Computed values

BiTe in P63/mmc; DFT (PBEsol); density of states N(E) averaged over approximately E$_F$ ± 0.4 eV: 0.551 states/eV per atom; total energy with respect to the NaCl-type structure: 43.13 meV/atom
TaWMoS$_6$ in Cm, (001) biaxial strain, ε = -2%; rev-vdW-DF2; density of states N(E) averaged over approximately E$_F$ ± 0.2 eV: 0.331 states/eV per atom; strain energy E$_s$: 7.421 meV/atom; average in-plane stress (tensile positive): -3.255 GPa
NbMoSe$_4$ in P$\bar{3}$m1, uniaxially strained by -3% along [11$\bar{2}$0], zero transverse strain; rev-vdW-DF2; density of states N(E) averaged over approximately E$_F$ ± 0.4 eV: 0.428 states/eV per atom; strain energy E$_s$: 10.32 meV/atom; tension-positive uniaxial stress: -5.135 GPa
Pd$_2$CuSn in Fm$\bar{3}$m; DFT-LDA; formation energy from the elements: -0.42 eV/atom
Al$_5$RhPt$_2$ in P3m1; MACE-MPA-0 (machine-learned potential) (remark: without LO-TO splitting); top zone-centre optical mode: 313 cm^-1
MgLa$_2$CoO$_6$ in R$\bar{3}$, -0.8% axial strain in the [0001] direction; DFT (PBEsol); cell volume per atom: 11.2 Å³ per atom
MnInF$_6$ in R$\bar{3}$m; SevenNet-l3i5 (machine-learned potential); softest optical mode frequency at q = 0 (negative if unstable): -116.2 cm^-1
CaPuO$_4$ in R$\bar{3}$m; DFT (PBEsol); net magnetic moment μ: 0.33 μ_B/atom